First-principles data

## YAg2BiSe4 (P2/m)
r2SCAN results
CBM effective mass: 0.22 mₑ

## FeScF5 (P21/c)
r2SCAN+U results
magnetic moment per atom: 0.00 μB per atom

## C13H9NOS (P21)
r2SCAN+rVV10 results
splitting of the top two valence bands: 0.00 eV

## Sr8ZnIn2 (C2/m)
r2SCAN results
C46: 1.1 GPa

## RbZnCrCl6 (P312)
r2SCAN+U+rVV10 results
shortest Cr–Cl distance: 2.36 Å
shortest Zn–Cl distance: 2.45 Å
shortest Rb–Cl distance: 3.23 Å

## monazite-type PuPO4
r2SCAN results
rigidity modulus: 58.4 GPa
Young's modulus E: 151 GPa
Poisson's ratio (μ): 0.29
density: 7.62 g/cm^3
inverse volume compressibility: 116 GPa
universal anisotropy index (5G_V/G_R + K_V/K_R − 6): 0.51
measured: density = 7.55 g/cm³ (monoclinic)

## MgAl2TiO6 (R3)
HSE06 results
theoretical direct band gap: 5.30 eV
theoretical E_gap with SO coupling: 5.23 eV

## Ni2(TeO3)Cl2 (P21/m)
r2SCAN+U+rVV10 results
average atomic basin volume of nickel from Bader analysis: 9.4 Å^3
average atomic basin volume of tellurium from Bader analysis: 19.5 Å^3
average atomic basin volume of chlorine from Bader analysis: 26.5 Å^3
average atomic basin volume of oxygen from Bader analysis: 12.5 Å^3